First-principles data

According to BEEF-vdW, a (010)-oriented surface of monoclinic MoVAs4 [#8] (slab thickness = 9.8 Å) has a WF of 4.78 eV.
According to HISS, a (101)-oriented surface of tetragonal Ru3Ti2Sc [#123] (slab thickness = 11.7 Å) has a WF of 3.64 eV.